Calculated properties

Compound & Space group & Method & Energy of the lowest d-d exciton by the Bethe-Salpeter equation [eV] \\
\hline
Cu1 O6 Sr2 Te1 & I4/m & the spin-polarised Bethe-Salpeter equation (on G0W0's levels from HSE06) & 1.10 \\